| crystal | symmetry | case | functional | remark | result | measured |
|---|---|---|---|---|---|---|
| Ga2PdHf6 | P-62m | (10-10) surface, t_film = 6.7 Å | r2SCAN+SOC | - | electronic density of states near the Fermi level (within about 0.2 eV) 1.067 states/eV per atom | - |
| Co4FeMn3 | P4/mmm | Co_{Fe} (q = 0) center, 32-atom supercell | r2SCAN+rVV10 | - | electronic density of states near the Fermi level (within about 0.4 eV) 0.594 states/eV per atom; DOS spin polarization near EF 56.47 %; total spin magnetic moment of the cell 69.22 Bohr magnetons; largest atomic spin magnetic moment 3.258 Bohr magnetons | - |
| Al2IrHf | Cmcm | (010) surface, t_film = 9.6 Å | rev-vdW-DF2 | - | electronic density of states near the Fermi level (within about 0.2 eV) 0.473 states/eV per atom | - |
| ordered Hf0.5Ti0.5Te2 | P2/m | 2D form, 2 layers thick | rVV10 | - | vacuum work function 4.99 eV | - |
| W2Mo2Co | Cm | - | PBEsol | - | bulk modulus B 276 GPa | - |
| Au (gold) | Fm-3m | Y_{Au} center, sublattice concentration 1/27 | r2SCAN+rVV10 | - | electronic density of states near the Fermi level (within about 0.4 eV) 0.311 states/eV per atom | - |
| MgSe2 | Pnnm | Mg_{i} (q = 0) center, 24-atom host supercell, Se-rich regime | optB88-vdW | doubtful: it includes the strain energy of another functional's geometry | E_form 2.55 eV | - |
| AlMg2NaS4 | I-42m | (100) surface, t_film = 15.0 Å | r2SCAN | - | valence band maximum below the vacuum level 6.25 eV | - |
| PdSc2Si2 | - | slab cut parallel to the (100) plane, around 13 Å in thickness, indices relative to the ordered structure's axes, outermost Sc exchanged for Zr | PBEsol | - | vacuum work function 3.81 eV | - |
| Ag5Pt3 | P4/mmm | Mg_{Ag} center (site 2 of 3), sublattice concentration 1/20 | r2SCAN | - | electronic density of states near the Fermi level (within about 0.4 eV) 0.680 states/eV per atom | - |
| AgRhSr4 | C2/c | - | PBEsol | without LO-TO splitting | highest optical phonon frequency at Γ 144 cm-1 | - |
| ordered Zr0.25Ti0.75Ge0.75Si1.25 | P2 | As_{Ge} center (next to 2 Ge, 3 Si, 3 Ti and 2 Zr), sublattice concentration 1/9 | PET-OMAD-S (machine-learned potential) | - | substitution energy -0.44 eV | - |
| Ti4GeSb7 | Pm | V_{Ti} (q = 0) center (site 3 of 4), vs. pure elements, 24 atoms/cell | HSE06 | doubtful: it includes the strain energy of another functional's geometry | E_form 2.23 eV | - |
| Al8Mn4Y | I4/mmm | - | HSE06 | - | electronic density of states near the Fermi level (within about 0.4 eV) 0.326 states/eV per atom | - |
| Mo2WTa | P4/mmm | (110) surface, t_film = 9.0 Å | r2SCAN+SOC | - | electronic density of states near the Fermi level (within about 0.2 eV) 0.691 states/eV per atom | - |
| Al2CuCr | P4/mmm | Ti_{Cr} center, sublattice concentration 1/8 | r2SCAN | - | substitution energy -0.71 eV | - |
| NiCaRb2F6 | Fm-3m | Cu_{Ni} center, sublattice concentration 1/4 | r2SCAN+rVV10 | doubtful: the run may have ended in a false, metastable or unconverged electronic or spin state | computed largest Eg near the Fermi energy 2.642 eV; computed electronic gap between occupied and empty levels 0.000 eV | - |
| Y2NBi | P4/nmm | (100) surface, t_film = 9.0 Å | HSEsol | - | valence band maximum below the vacuum level 3.46 eV | - |
| RuLa2CaO6 | P21/c | - | BEEF-vdW | - | largest atomic spin magnetic moment 1.461 Bohr magnetons | - |
| Ti4P3 | I-43d | neutral P interstitial, 28-atom cell | r2SCAN | - | maximum displacement of a host atom from its unrelaxed position 0.286 angstrom | - |
| CuRh2Mo | I4/mmm | - | r2SCAN | - | unit cell dimension a 3.871 angstrom; lattice parameter c 7.291 angstrom | - |
| Cu2AgAsS4 | Fmm2 | - | PBEsol | - | computed E_gap 0.00 eV | - |
| Al3NiIr2Y3 | P31m | Al_{i} (q = 0) center, vs. pure elements, 27 atoms/cell | MS-B86bl | doubtful: it includes the strain energy of another functional's geometry | E_form 2.35 eV | - |
| GaSF | Pnnm | As substituting for S, 1 in 8 | DD-r2SCANH | - | computed largest Eg near the Fermi energy 2.963 eV; computed electronic gap between occupied and empty levels 2.963 eV; total spin magnetic moment of the cell 1 Bohr magnetons; largest atomic spin magnetic moment 0.426 Bohr magnetons | - |
| AlNiIrY2 | Imm2 | V_{Ir} (q = 0) center, 30-atom supercell | HISS | - | electronic density of states near the Fermi level (within about 0.4 eV) 0.522 states/eV per atom | - |
| ordered Ga0.75Al0.25N | Fmm2 | Al_{Ga} (q = 0) center (site 1 of 3), 32-atom supercell | DD-RSH-CAM | - | computed largest Eg near the Fermi energy 4.314 eV; computed electronic gap between occupied and empty levels 4.314 eV | Ga0.75Al0.25N (alloy): optical gap 4.2 eV (film, nanostructure, 10 K, approximate absorption edge, waveguide layer in GaN quantum dot heterostructure, photoluminescence excitation) |
| Pd5Pt4Ge4 | I4/m | - | HISS | - | electronic density of states near the Fermi level (within about 0.4 eV) 0.225 states/eV per atom | - |
| Pt2LaSrP2 | P63/mmc | Pt_{i} (q = 0) center, vs. pure elements, 48 atoms/cell | SOGGA | doubtful: it includes the strain energy of another functional's geometry | E_form 0.77 eV | - |
| RhTa2Zr2 | I4/mmm | - | PBEsol | without LO-TO splitting | highest optical phonon frequency at Γ 217 cm-1 | - |
| In5NP2As2 | Cm | - | PBEsol | - | frequency of the lowest Γ-point optical mode (negative values denote imaginary frequencies) 44.86 cm-1 | - |
| hexagonal La2O3 | P-3m1 | V substituting for La, 1 in 18 | WC | - | total spin magnetic moment of the cell 2 Bohr magnetons; largest atomic spin magnetic moment 1.739 Bohr magnetons | - |
| AlGaMgO4 | C2/m | Ge_{Ga} center, sublattice concentration 1/6 | EV93 | - | total spin magnetic moment of the cell 0.995 Bohr magnetons; largest atomic spin magnetic moment 0.385 Bohr magnetons | - |